## langasite-type La3Zn3SbSi2O14
r²SCAN shifted to the HSE06 gap results
direct optical absorption onset E_onset at 1 μm⁻¹: 5.62 eV
theoretical absorption onset relative to the band gap: 0.40 eV
direct optical absorption onset E_onset at 10 μm⁻¹: 6.30 eV
absorption coefficient at 589 nm from direct transitions: 0.00 per μm
limiting efficiency of a 0.5-micrometre-thick solar cell based on the direct absorption spectrum: 0.0 %

## Na2ThTeO6 (space group R-3)
r²SCAN shifted to the HSE06 gap results
direct optical absorption onset E_onset at 1 μm⁻¹: 5.51 eV
theoretical absorption onset relative to the band gap: 0.37 eV
direct optical absorption onset E_onset at 10 μm⁻¹: 5.84 eV
absorption coefficient at 589 nm from direct transitions: 0.00 per μm
limiting efficiency of a 0.5-micrometre-thick solar cell based on the direct absorption spectrum: 0.0 %

## SrHI (strontium hydride iodide) (space group P4/nmm, tetragonal)
r²SCAN+rVV10 shifted to the HSE06 gap results
direct optical absorption onset E_onset at 1 μm⁻¹: 4.90 eV
theoretical absorption onset relative to the band gap: 0.81 eV
direct optical absorption onset E_onset at 10 μm⁻¹: 5.02 eV
absorption coefficient at 589 nm from direct transitions: 0.00 per μm
limiting efficiency of a 0.5-micrometre-thick solar cell based on the direct absorption spectrum: 0.0 %

## Bi2(SeO4)(TeO3)2 (space group C2/c, monoclinic)
r²SCAN shifted to the HSE06 gap results
direct optical absorption onset E_onset at 1 μm⁻¹: 4.98 eV
theoretical absorption onset relative to the band gap: 0.14 eV
direct optical absorption onset E_onset at 10 μm⁻¹: 5.28 eV
absorption coefficient at 589 nm from direct transitions: 0.00 per μm
limiting efficiency of a 0.5-micrometre-thick solar cell based on the direct absorption spectrum: 0.0 %

## CH5NTeZn (space group Pbca)
r²SCAN+rVV10 shifted to the HSE06 gap results
direct optical absorption onset E_onset at 1 μm⁻¹: 3.89 eV
theoretical absorption onset relative to the band gap: 0.01 eV
direct optical absorption onset E_onset at 10 μm⁻¹: 4.25 eV
absorption coefficient at 589 nm from direct transitions: 0.00 per μm
limiting efficiency of a 0.5-micrometre-thick solar cell based on the direct absorption spectrum: 0.1 %

## Sn(SCN)F (space group Pnma, orthorhombic)
r²SCAN+rVV10 shifted to the HSE06 gap results
direct optical absorption onset E_onset at 1 μm⁻¹: 3.93 eV
theoretical absorption onset relative to the band gap: 0.37 eV
direct optical absorption onset E_onset at 10 μm⁻¹: 4.03 eV
absorption coefficient at 589 nm from direct transitions: 0.00 per μm
limiting efficiency of a 0.5-micrometre-thick solar cell based on the direct absorption spectrum: 0.1 %

## Rb2KHoF6 (space group P21/c, monoclinic)
r²SCAN shifted to the HSE06 gap results
remark: 4f levels left out
direct optical absorption onset E_onset at 1 μm⁻¹: 8.74 eV
theoretical absorption onset relative to the band gap: 0.11 eV
direct optical absorption onset E_onset at 10 μm⁻¹: 9.55 eV
absorption coefficient at 589 nm from direct transitions: 0.00 per μm
limiting efficiency of a 0.5-micrometre-thick solar cell based on the direct absorption spectrum: 0.0 %

## Ba3MoO6 (space group P21/c, monoclinic)
r²SCAN shifted to the HSE06 gap results
direct optical absorption onset E_onset at 1 μm⁻¹: 3.90 eV
theoretical absorption onset relative to the band gap: 0.38 eV
direct optical absorption onset E_onset at 10 μm⁻¹: 4.21 eV
absorption coefficient at 589 nm from direct transitions: 0.00 per μm
limiting efficiency of a 0.5-micrometre-thick solar cell based on the direct absorption spectrum: 0.2 %